Simulation summary

When In₄PdPtY₂ in Amm2 is calculated with r²SCAN, the states at the Fermi level per eV per atom of its element (Y 4d) is 0.69, the states at the Fermi level per eV per atom of its element (Pd 4d) is 0.12, the states at the Fermi level per eV per atom of its element (Pt 5d) is 0.15, the states at the Fermi level per eV per atom of its element (In 5s) is 0.027 and the states at the Fermi level per eV per atom of its element (In 5p) is 0.27.

When AsBaCaMgP in Cmc2₁ is calculated with r2SCAN+rVV10 shifted to the HSE06 gap, the calculated onset above band gap is 0.58 eV, the onset of direct absorption at 10 per μm is 2.49 eV, the direct absorption at 589 nm is 2.0 per μm and the efficiency of an ideal solar cell 0.5 μm thick by direct absorption is 19.2 %.

When Ni2VTe3 in P21/m is calculated with HSE, the calculated band gap is 0.00 eV.

When Si₂Zr in Fddd is calculated with r²SCAN, the resistivity times mean free path along worst axis is 15.2 ×10⁻¹⁶ Ω m².